Formula  System  Method  Remark  Thermodynamic charge transition level ε(+3/+1) referenced to the InP valence band maximum [eV]  Thermodynamic charge transition level ε(+1/-1) referenced to the InP valence band maximum [eV]
phosphorus vacancy near the interface of Al2O3 with the In-terminated (001) surface of InP  4.9 Å into the InP from interface 2, the lower cation-terminated (001) face of InP against Al2O3, at a site bonded to 4 In  DFT-r2SCAN  one site in one model; the same calculation in HSE06 missed its lab check  0.01  0.74